First-principles data

We ran PBEsol+DMFT on pyrite palladium pernitride and found that its largest persistent d-electron local moment in the paramagnet is 0.015 Bohr magnetons and its largest equal-time local magnetic moment of any d shell is 1.030 Bohr magnetons.

When layered perovskite Sr2RuO4 (space group I4/mmm) is calculated with PBEsol+DMFT, the largest persistent d-electron local moment in the paramagnet is 0.823 Bohr magnetons and the largest equal-time local magnetic moment of any d shell is 1.729 Bohr magnetons.

We ran PBEsol+DMFT on a neutral sulfur monovacancy (site 3 of 4) in trigonal WVS2Se2 (space group P3m1) (36-site supercell) and found that its largest persistent d-electron local moment in the paramagnet is 0.694 Bohr magnetons and its largest equal-time local magnetic moment of any d shell is 1.901 Bohr magnetons.

When Ni substituting for Fe in Zr5FeSb3 (space group P63/mcm) (1 in 4) is calculated with PBEsol+DMFT, the largest persistent d-electron local moment in the paramagnet is 0.764 Bohr magnetons and the largest equal-time local magnetic moment of any d shell is 1.900 Bohr magnetons.